DFT results

[r2SCAN+SOC] orthorhombic Zr4Pd4LiAg3 in Imm2: density of states within about 0.4 eV of the Fermi energy = 0.451 states/eV per atom
[r2SCAN+D3(BJ)] trigonal ZrP2O6F2 in P-3m1: formation energy = -2.97 eV atom⁻¹